First-principles data

When the (110) surface of Cs2CuAuS2 (space group C2/m) is calculated with r2SCAN+rVV10, the valence band maximum below the vacuum level is 3.0 eV. We ran r2SCAN+rVV10 on the (100) surface of TlPb2Br4Cl3 (space group C2/m) and found that its valence band maximum below the vacuum level is 7.6 eV. When the (100) surface of tetragonal Li2PbZnO4 (space group I-4) is calculated with r2SCAN+rVV10, the valence band maximum below the vacuum level is 6.9 eV. We ran r²SCAN on the (101) surface of tetragonal LiAl2PN4 (space group I-42m) and found that its valence band maximum below the vacuum level is 4.6 eV.